Simulation summary

Calculations on a sheet of ScSb3Se4Te2 (+3% in-plane uniaxial strain perpendicular to the shortest lattice vector, other dimensions fixed) with LDA (remark: doubtful) yield an electron affinity of 5.05 eV.

With HISS, we obtain for a sheet of yttrium iodide (YI3) an electron affinity of 3.46 eV.

With HSE, we obtain for a sheet of GaB3N2P2 (+1% uniaxial strain in its plane, at right angles to a shortest lattice vector) (remark: doubtful) an electron affinity of 3.21 eV.

Calculations on a sheet of ordered As2S1.5Te1.5 (in-plane ε_xx = ε_yy = +1.5%) with HSE06@PBE (remark: doubtful) yield an electron affinity of 4.91 eV.

Calculations on a sheet of ordered SnSe0.5Te0.5 (in-plane ε_xx = ε_yy = -1%) with LAK (remark: doubtful: it relaxed to a cell whose proportions differ from the given one's by over 8%) yield an electron affinity of 3.08 eV.

Calculations on a sheet of SnGeBi4Se8 with BLYP+D3(BJ) (remark: doubtful) yield an electron affinity of 5.39 eV.

Calculations on a sheet of Sn2GeSe6 (in-plane ε_xx = ε_yy = +1%) with r²SCAN+SOC yield an electron affinity of 5.53 eV.

Calculations on a sheet of ScAlCl6 (+3% biaxial strain in its plane) with HSE yield an electron affinity of 3.83 eV.

Calculations on a sheet of AgSb2BiSe6 with GGA-PBEsol (remark: doubtful) yield an electron affinity of 4.80 eV.

Calculations on a sheet of Pb2SSe with LDA (remark: doubtful) yield an electron affinity of 3.34 eV.

Calculations on a sheet of ordered W0.5Mo0.5S1.5Se0.5 (+1% in-plane uniaxial strain perpendicular to the shortest lattice vector) with revTPSS (remark: doubtful) yield an electron affinity of 4.28 eV.

With SCAN, we obtain for a sheet of MoSSe (remark: doubtful) an electron affinity of 4.63 eV.